First-principles data

hexagonal MgNi6Si4 in P-6m2, no. 187 | DFT-r2SCAN | formation energy from the elements -0.5 eV/atom
tetragonal ScMg3Pd4 in P4/mmm, no. 123 | DFT-r2SCAN | formation energy from the elements -0.8 eV/atom
orthorhombic Ni3Te2 in Ibam, no. 72 | DFT-r2SCAN | formation energy from the elements -0.1 eV/atom
monoclinic Ba2BiTe4 in C2/m, no. 12 | r²SCAN+rVV10 | formation energy from the elements -1.2 eV/atom